4H-SiC in P63mc, Sc on Si's site next to a vacancy of C, in its lowest form at each charge; DD-r2SCAN (remark: not checked against measurements); lowest eigenvalue of the elastic dipole tensor in charge state 0 (positive for lattice expansion): 0.3 eV; median of the three elastic dipole tensor eigenvalues for the defect with charge 0 (positive when the crystal tends to expand): 8.2 eV; highest principal component of the elastic dipole tensor, P_max (charge state 0, positive for expansion of the host): 13.5 eV
the aqueous reaction HF + In(OH)2(NHInF2(H2O))(H2O) → In(OH)2(NH2)(H2O) + InF3(H2O), undissociated molecules at 1 mol/L in pure water, no explicit solvent; ωB97M-V/SMD//B3LYP-D4 (remark: checked against only a few measurements; the continuum hydrates HF too weakly); free energy of reaction ΔG_r (T = 25 °C): -22.2 kJ/mol; electronic reaction energy: -3.7 kJ/mol
monoclinic ZrO2, (Sr_Zr–Cl_O) defect complex, charge -2, spin 1/2, on the O site with 3 Zr at a mean 2.09 Å, about C1 symmetry, nucleus: Zr with 6 O at 2.03 to 2.30 Å and 1 Cl at 2.49 Å, with the most spin; HSE (remark: hardly checked against measurements for such a metal; much of the isotropic part may be the PAW potential's error; the isotropic part is numerically unsure by about 3 MHz; the orbital term is left out, and may be large; the isotropic part lacks core polarization); ⁹¹Zr isotropic hyperfine coupling constant: 56.3 MHz
cubic BAs, (H_i–Be_B) defect complex, charge 0, atom: As with 1 H at 1.63 Å, 3 B at 2.06 to 2.07 Å and 1 Be at 2.44 Å, 1.6 Å from the defect; PBEsol ΔSCF on r2SCAN geometries (remark: such values missed their lab check; one k-point can split like atoms by about 0.3 eV); As 3d core-electron binding energy shift (ΔCEBE) relative to the pristine lattice: 0.38 eV
the aqueous oxidation of the Ge-Si bond of Ge(SiH3)3-SiH3 (a cluster model of SiGe) by H2O2 with HCl, 3 further explicit waters, etchant at 1 mol/L, its parts already together, one-step oxidation; LC-ωPBE-D3(BJ)/SMD//B3LYP-D4 (remark: this method missed its lab check; ωB97M-V's barriers for Ge and SiGe are far above those from measured etch rates); Gibbs energy of activation at 25 °C taken as the largest increase from the reactants or any preceding minimum: 160.4 kJ/mol; log10 of the pseudo-first-order Eyring rate constant per bond in s⁻¹ at 25 °C and 1 mol/L preassociated etchant: -15.3
Mo(CO)6 on clean In0.5Ga0.5As(110), molecular adsorption, coverage 0.69 nm⁻²; ωB97M-V//r2SCAN+rVV10 (remark: the same calculation in r2SCAN+rVV10 missed its lab check; the alloy is an ordered stand-in); ΔE_ads (negative means binding): -0.67 eV
a free-standing (-111) film of 6 cation layers cut from monoclinic (P21/c) ZrO2, bare, doped with 1 Ta for Zr and 1 N for O per 44 Å² cell, dopants in the middle layers; r2SCAN+rVV10 (remark: not checked against measurements; the k-mesh can miss a band edge); ionization energy (IE) on the side with the higher vacuum energy: 6.85 eV; ionization potential (IP) at the face with the lower vacuum level: 6.72 eV; electron affinity of the surface with the higher vacuum level: 3.11 eV; electron affinity E_ea of the termination with the lower vacuum energy: 2.98 eV; calculated bandgap energy (counting any surface states): 3.74 eV
ZnEt2 adsorbed on bare Ge(111), with adatoms and rest atoms (2×2), coverage 0.60 per nm², reacted: split into ZnC2H5 (on Ge) and C2H5 (on Ge), 1 Zn-C bond opened; ωB97M-V//r2SCAN+rVV10 (remark: the same calculation in r2SCAN+rVV10 missed its lab check; other products may be lower); adsorption energy of the reacted state relative to the gas-phase molecule (negative if exothermic): -2.26 eV
α-cristobalite SiO2(101) with 2.4 OSiMe3 and 2.4 OH per nm², reaction O-H* + AlMe3 → O-AlMe2* + CH4 (first ligand exchange), 1.63 nm² cell; r2SCAN+rVV10; zero-point correction to the barrier height measured from the adsorbed reactants: -0.08 eV; zero-point energy correction to the transition-state energy relative to the separated reactants: 0.01 eV; zero-point energy correction to the adsorption energy before reaction: 0.09 eV; zero-point vibrational energy (ZPVE) correction to the energy of reaction, from separated reactants to separated products: 0.06 eV
the reaction WOI3* → WI3* + O* on W(110); harmonic transition-state theory on r2SCAN+rVV10//rev-vdW-DF2 (remark: the same calculation in rev-vdW-DF2 missed its lab check on barriers; a bond is so stretched that an adsorbate may be little more than its pieces; further bonds break past the saddle); lg(k_rev/s⁻¹) at 300 °C, site-normalised, unit coverages: 4.0
diamond cubic Si, (Te_Si–In_Si) defect complex, lowest-energy structure taken separately for each charge; r²SCAN; (0/1+) thermodynamic transition level above the valence band edge: 0.72 eV; pressure coefficient of the energy separation from the VBM up to the (+1/0) level: -10 meV/GPa; pressure dependence of the (+1/0) level depth below E_C, d(E_C − E_T)/dP: -8 meV/GPa
hydroxylated wurtzite ZnO(0001), with 5.6 bridging OH per nm², C atom (bonded to H and 2 C) of intact adsorbed hexafluoroacetylacetone (enol), coverage 0.92 per nm²; PBEsol ΔSCF on r2SCAN+rVV10 geometries (remark: not checked against measurements; the slab has an unscreened polarization field; a bond of the surface opens); C 1s core-level shift relative to C bonded to H and 2 C in gas-phase Hhfac: -4.38 eV
Ga vacancy with added H near the interface of amorphous SiO2 on β-Ga2O3(-201), β-Ga2O3, d = 2.5 Å from interface 1; r²SCAN (remark: one site in one model; includes a wider rearrangement of the stack; not checked against measurements); binding energy (positive if bound) relative to interstitial H 5.2 Å into the β-Ga2O3 (Fermi level at the VBM of β-Ga2O3): 0.39 eV
w-AlN, (Be_Al–Be_Al) defect complex, charge -1, spin 1/2, about Cs symmetry, nucleus: Be with 4 N at 1.77 to 1.84 Å, part of the defect, 1.77 Å from the atom with the most spin; HSE; isotropic ⁹Be HFCC a_iso: 4.28 MHz; ⁹Be dipolar HFC constant A_dip (A∥ = A_iso + 2A_dip): -1.04 MHz; ⁹Be nuclear quadrupolar coupling constant C_Q: 0.24 MHz; integrated spin magnetization in the atom's Voronoi volume: -0.007 electrons; s-orbital spin population in the atom's PAW sphere: -0.003 electrons; spin-up minus spin-down p occupation in the atom's PAW sphere: -0.007 electrons
melt-quenched amorphous InGaZnO4 (quench rate 270 K/ps), O atom (neighbours Ga at 1.98 Å (which has 5 O), In at 2.07 Å (4 O), In at 2.08 Å (5 O); 3.18 Å from the defect) at an O vacancy (charge +2; the missing O was bonded to 2 In, 1 Ga and 1 Zn; nearest metals In at 2.3 Å, Zn at 2.5 Å, In at 3.0 Å, Ga at 3.3 Å and Ga at 3.4 Å), broadening of 1 eV, energy axis shifted so the ZnO peak matches experiment; r2SCAN with a full core hole (remark: not checked against measurements; a learned potential made the glass; includes a lasting rearrangement of the glass); peak absorption cross section at the oxygen K edge (1st peak out of 3): 1.03 Mb; σ_peak (O K-edge, 2nd of 3 peaks): 0.67 Mb; peak absorption cross section σ_peak at the oxygen K edge (3rd peak out of 3): 0.38 Mb
amorphous mixed oxide of indium, gallium and zinc in the atomic proportions 3:1:1, Ga atom (bonded to 4 O; 3.91 Å from the defect) at interstitial H (charge -1; as H on metal; nearest metals In at 1.7 Å, Ga at 2.4 Å, Ga at 2.9 Å, In at 2.9 Å and In at 3.2 Å); HSE06 on r2SCAN geometries (remark: such values missed their lab check; a learned potential made the glass; usually not the lowest form at this charge); ⁷¹Ga QCC (C_Q): 20.7 MHz
HfF4(100) surface, reaction Hf* + F* + H2O(g) → Hf(OH)* + HF(g) at a top Hf atom (originally bonded to 6 F), simulation cell with a 1.52 nm² cross-section parallel to the surface; rev-vdW-DF2//r2SCAN+rVV10 (remark: not checked against measurements); energy change on ligand uptake: 0.18 eV
zinc-blende GaAs in F-43m, Be on Ga's site next to a vacancy of As, charge -1, spin 1/2, about Cs symmetry, nucleus: As with 4 Ga at 2.44 to 2.49 Å, 2.49 Å from the atom with the most spin, mean of 2 alike; PBEsol on HSE06 geometries (remark: this charge is never the stable one); ⁷⁵As nuclear quadrupole coupling constant: 28.2 MHz; integrated spin magnetization in the atom's Voronoi volume: 0.055 electrons
atomic I adsorbed on Si-terminated IrSi(011) (axes b < a < c) precovered with 8.9 Cl per nm², 1.57 nm² cell; optB88-vdW//rev-vdW-DF2 (remark: the same calculation in rev-vdW-DF2 missed its lab check on clean surfaces); binding energy to the surface (negative if bound): -1.96 eV; weakening of adsorption relative to the clean surface (positive if weaker): 0.60 eV
Si4O5N2-covered Si(001), N atom (bonded to 3 Si at 1.70 to 1.74 Å; 2.4 Å from the defect's centre; 2.1 Å into the amorphous Si4O5N2 from the interface) at a Si dangling bond (backed by two N and one O) with added Cl (charge 0; 2.3 Å into the amorphous Si4O5N2 from the interface) in a stack; HSE (remark: one small model of the interface); ground-state intrinsic atomic orbital charge q_IAO of N: -1.16 e
substitutional Ag at the Ti site 0.2 Å below the Si/Ti-terminated Ti5Si3(0001) surface; rev-vdW-DF2; signed vertical distance of Ag above the clean slab's top atoms: -0.23 Å; Ag off-centering distance: 0.16 Å; shortest Ag–Si distance: 2.60 Å; shortest Ag–Ti distance: 3.01 Å; atoms-in-molecules (AIM) charge of silver: -0.53 e; Δr_max (host atoms): 0.12 Å
C adatom on Si-precovered tetragonal WSi2(112) (Si termination plus 14.5 Si adatoms/nm²), 1.24 nm² of surface per periodic cell; RPBE//rev-vdW-DF2 (remark: the same calculation in rev-vdW-DF2 missed its lab check on clean surfaces; the surface itself rearranges; the search may have missed a lower arrangement of the layer); weakening of adsorption relative to the clean surface (positive if weaker): -1.17 eV
amorphous In-Zn oxide (In:Zn = 1:5), Zn atom (bonded to 4 O; 3.68 Å from the defect) at interstitial H (charge -1; as H on metal; nearest metals In at 1.8 Å, Zn at 2.7 Å, In at 2.8 Å, Zn at 2.9 Å and Zn at 2.9 Å); r²SCAN (remark: such values missed their lab check; a learned potential made the glass; usually not the lowest form at this charge; includes a lasting rearrangement of the glass; the sign means little, as η is near 1); ⁶⁷Zn quadrupole coupling constant (C_Q): 7.0 MHz; EFG asymmetry parameter η: 0.92
HfO2:Mg,Mo (6.25 and 6.25 cat%, respectively) in the monoclinic P21/c phase, σ = 0, single SQS configuration, Hf28Mg2Mo2O64; r2SCAN+rVV10; orientationally averaged static dielectric constant, clamped cell: 19.1; lowest principal low-frequency permittivity at constant strain, electronic plus ionic: 15.3; intermediate principal low-frequency dielectric constant at constant strain, ionic plus electronic: 20.2; maximum principal static dielectric constant, strain-clamped: 21.7